{"formula": "Hf2Ra3O7", "sg": "No. 139", "xc": "r2SCAN", "field gradient Vzz (Hf) [×10²¹ V/m²]": -5.45, "field gradient's asymmetry (Hf)": 0.00, "quadrupole coupling size (Hf) [MHz]": 444, "highest NQR line (Hf) [MHz]": 95.1}
{"formula": "Ni2GaSe3", "sg": "Cc", "xc": "r2SCAN", "plasma frequency [eV]": 0.29, "rms Fermi velocity [×10⁵ m/s]": 1.14, "resistivity times mean free path [×10⁻¹⁶ Ω m²]": 719, "lowest plasma frequency [eV]": 0.24, "highest plasma frequency [eV]": 0.37, "resistivity times mean free path along best axis [×10⁻¹⁶ Ω m²]": 480}
{"formula": "AgF", "sg": "Cmcm", "experiment": "AgF (rocksalt, Fm-3m): band gap = 2.8 eV (indirect)", "xc": "HSE06", "calculated band gap [eV]": 1.0}
{"formula": "HfCuKF7", "sg": "No. 63", "xc": "HSE06", "calculated least direct gap [eV]": 5.02, "calculated band gap with spin-orbit coupling [eV]": 5.01}
{"formula": "CaY2CSb", "sg": "P4/mmm", "xc": "r2SCAN", "mean Bader charge (Ca) [e]": 1.32, "mean Bader charge (Y) [e]": 1.59, "mean Bader charge (C) [e]": -2.36, "mean Bader charge (Sb) [e]": -2.15}
{"formula": "Mn2Ge", "sg": "P63/mmc", "xc": "r2SCAN", "plasma frequency [eV]": 2.67, "rms Fermi velocity [×10⁵ m/s]": 3.08, "resistivity times mean free path [×10⁻¹⁶ Ω m²]": 22.6, "lowest plasma frequency [eV]": 2.17, "highest plasma frequency [eV]": 3.46, "resistivity times mean free path along best axis [×10⁻¹⁶ Ω m²]": 13.4}
{"formula": "Ac2BaH8", "sg": "No. 71", "xc": "r2SCAN with spin–orbit coupling", "valence spin splitting [meV]": 0.00, "valence spin splitting coefficient α [eV Å]": 0.00, "conduction spin splitting [meV]": 0.00, "conduction spin splitting coefficient α [eV Å]": 0.00}
{"formula": "Co3LaSi2", "sg": "No. 191", "xc": "r2SCAN", "quadrupole coupling size (Co) [MHz]": 25.7, "highest NQR line (Co) [MHz]": 5.21, "field gradient Vzz (Si) [×10²¹ V/m²]": -2.66, "field gradient's asymmetry (Si)": 0.00}
{"formula": "HfTi3Sb2As2", "sg": "P3m1", "xc": "r2SCAN", "electrons per atom (filled shells, Sb 5p)": 3.7, "band centre from the Fermi level (filled shells, Sb 5p) [eV]": -3.13, "electrons per atom (filled shells, As 4s)": 1.5, "band centre from the Fermi level (filled shells, As 4s) [eV]": -12.03, "electrons per atom (filled shells, As 4p)": 3.8, "band centre from the Fermi level (filled shells, As 4p) [eV]": -4.06}
{"formula": "Bi2TeO6", "sg": "No. 64", "xc": "r2SCAN", "mean electron effective mass [electron masses]": 0.51}
{"formula": "CuY2Sb4", "sg": "No. 115", "xc": "r2SCAN+rVV10", "states at Fermi level with spin-orbit coupling [per eV per atom]": 0.32}
{"formula": "NiNpSi3", "sg": "No. 107", "xc": "r2SCAN", "interband ε2 (3 eV)": 20, "interband ε2 (5 eV)": 12}